Calculated properties

* tetragonal P4 Si1 Sn1 Zn2 in #82: PBEsol mean electron effective mass 0.39 m_e
* KRb2TeF in P4/mmm: PBEsol mean electron effective mass 0.25 m_e
* Mg4CdTe5 in I-4m2: TM mean electron effective mass 0.18 m_e
* LiLa2AuO2Se2 in P-4m2: r²SCAN+D3(BJ)-ATM mean electron effective mass 0.30 m_e
* monoclinic In1 Na1 Se3 Zr1 in #11: HSE06 mean electron effective mass 0.82 m_e
* orthorhombic Al1 Ir1 S1 in #31: AM05 mean electron effective mass 0.61 m_e
* tetragonal Be1 Cd1 Mg1 Se4 Zn1 in #82: TASK mean electron effective mass 0.23 m_e
* InGaS2 in P3m1: r²SCAN mean electron effective mass 0.20 m_e